Calculated properties

Compound; Space group; System; Method; Remark; Work function [eV]
TaMoSe₄; Pmma; two-dimensional structure, 3-layer; r²SCAN+rVV10+SOC; -; 5.64
(101)-oriented Sr₂Ag₂In surface; P4/mbm; 9.4 Å thick; HSE06; -; 2.69
(010)-oriented VNiGe surface; P2₁/m; 8.1 Å thick; r²SCAN+rVV10; -; 4.73
(112̄0)-oriented InGaTe surface; P3m1; 8.3 Å thick; PBEsol; -; 3.95
(100)-oriented Mg₃WRh₄ surface; I4/mmm; 8.7 Å thick; HSE06; -; 4.40
PdNi3; R-3m; (11-20) surface, 6.4 Å film; HSE06; doubtful; 4.20
(100)-oriented HfIrGe surface; Pnma; 12.9 Å thick; BEEF-vdW; -; 3.60
Mg₄In₅Ga; -; thin (001)-oriented layer, ~14 Å thick, indexed on the ordered crystal's axes; HSE06; -; 3.84
(010)-oriented PdAu₄Al surface; Amm2; 8.0 Å thick; PBEsol; -; 4.92
PdCu8; I4/mmm; (100) surface, 7.6 Å film; r2SCAN; -; 4.39
(101̄0)-oriented VFeSb surface; P6₃/mmc; 11.3 Å thick; PBEsol; doubtful; 4.54
(101̄0)-oriented YIrBi surface; P6̄2m; 19.7 Å thick; vdW-DF-cx; -; 2.84